* Mn3Pd3Au2 (Cmmm): DFT (r2SCAN) computed band gap E_g 0.00 eV
* Zr₆Zn₅Ga (Immm): DFT (r2SCAN) reflectance at 450 nm 53 %, reflectance at 550 nm 57 %, reflectance at 633 nm 57 %, reflectance at 650 nm 56 %
* alpha-Ca₃Al₂N₄: DFT (r2SCAN) Bader partial charge averaged over Ca sites 1.44 e, Bader partial charge averaged over Al sites 2.45 e, Bader partial charge averaged over N sites -2.30 e
* Sr₂CaCu₉ (R-3m): DFT (r2SCAN) main component V_zz of the EFG tensor at Sr -1.53 ×10²¹ V/m², quadrupole asymmetry parameter for strontium 0.00, abs(C_Q) for Sr 11.3 MHz, frequency of the uppermost Sr NQR line 1.88 MHz, main component V_zz of the EFG tensor at Ca 3.34 ×10²¹ V/m², quadrupole asymmetry parameter for calcium 0.00
* Cd2ZrF8 (I-42m): DFT (r2SCAN) valence-band separation E_v1 − E_v2 0.05 eV
* Pt5Sn2 (P4/mmm): DFT (r2SCAN) DOS(E_F) 0.18 per eV per atom
* SrZnPuO₅ (C2/c): DFT (r2SCAN) energy above the convex hull 79 meV atom⁻¹, cohesive energy E_c 5.18 eV atom⁻¹, theoretical density 6.50 g/cm³, ΔE_f with SOC -2.659 eV atom⁻¹
* LiFeAlH₆ (P6₃), 57Fe nuclear gamma resonance (NGR) spectrum: DFT (r2SCAN) Fe Mössbauer isomer shift with respect to α-iron 0.00 mm/s, Mössbauer quadrupole splitting of iron 0.49 mm/s, main component V_zz of the EFG tensor at Fe 2.91 ×10²¹ V/m², quadrupole asymmetry parameter for iron 0.00
* La₅Nb₂O₁₂ (C2/m): DFT (r2SCAN) Bader partial charge averaged over La sites 2.16 e, Bader partial charge averaged over Nb sites 2.62 e, Bader partial charge averaged over O sites -1.34 e
* ordered Hf₀.₅Zr₀.₅V₂ (F222): DFT (r2SCAN) average volume per atom 17.0 Å^3/atom
* ordered RuTe₁.₅Se₀.₅ (Pm): hybrid DFT (HSE06) computed SOC-corrected band gap 0.00 eV
* Sr₂Eu₂SnF₁₀ (I4/mmm): DFT (r2SCAN) average Bader volume of Sr 16.4 Å3, average Bader volume of Eu 18.1 Å3, average Bader volume of Sn 19.8 Å3, average Bader volume of F 15.4 Å3
* RbCoPuS₃ (Cmcm): DFT (r2SCAN) DOS at E_F with SOC 0.17 per eV per atom
* La4B3C4 (P2/m): DFT (r2SCAN) DOS(E_F) 0.18 per eV per atom
* YbHgPb (P6₃/mmc): DFT (r2SCAN) unscreened Drude plasma frequency ħω_p 5.04 eV, first (lowest) plasmon energy 10.13 eV, negative of the ratio of the real to the imaginary part of the permittivity at 633 nm 0.47, solar absorptance α_s (opaque) 33 %, light transmittance τ_v of a 10 nm layer 24 %, spectral extent of optical hyperbolicity 0.00 eV
* Cs₂Pb(CO₃)₂ (R-3m): DFT (r2SCAN) energy above the convex hull 31 meV atom⁻¹, cohesive energy E_c 5.00 eV atom⁻¹, theoretical density 5.07 g/cm³, ΔE_f with SOC -1.652 eV atom⁻¹